DFT results

| formula | space group | theory | remark | E_mix (ref. CdZnTe₂ and CdZnSe₂, both R3m) [meV atom⁻¹] |
|---|---|---|---|---|
| Cd₂Zn₂Te₃Se | R3m | HSE06 | doubtful: it includes the strain energy of another functional's geometry | 31.77 |